| Formula | Space group | Case | Theory | Remark | Highest optical phonon frequency at Γ [1/cm] |
|---|---|---|---|---|---|
| AgRhTe2 | R-3m | - | r2SCAN | without LO-TO splitting | 226 |
| PbHgSnS3 | P3m1 | - | PET-OMat-S (machine-learned potential) | without LO-TO splitting | 218 |
| strontium aluminum niobate | I4/m | - | PBEsol | without LO-TO splitting | 836 |
| Cd2Zn3Se5 | R3m | on the lattice of Mg2Zn3Se5 | PBEsol | without LO-TO splitting | 243 |